First-principles data

B2GP-PLYP-D3(BJ)//ωB97X-D3(BJ) gives gaseous AlBr3 (name: aluminium tribromide) (remark: not checked against measurements) an EA_v of 0.27 eV, an adiabatic electron affinity EA_ad of 1.50 eV and a negative-ion vertical detachment energy of 2.66 eV.
transition-state theory on optB88-vdW//r2SCAN+rVV10 predicts that the reaction CF3C2H4SH → C3H4F3S* + H* (by C-H scission) on bare Ru(0001) (1.01 nm² cell, gas at 10 Pa) (remark: r2SCAN+rVV10 missed its lab check on sticking probabilities; assumes that the H is carried off; with estimated vibrations) has a lg(r_net / s⁻¹) per site, competing pathways excluded, T = 150 °C of 4.2, a lg(r_net / s⁻¹) per site, competing pathways excluded, T = 250 °C of 4.3, a lg(r_net / s⁻¹) per site, competing pathways excluded, T = 350 °C of 4.2 and a lg(r_net / s⁻¹) per site, competing pathways excluded, T = 450 °C of 4.1.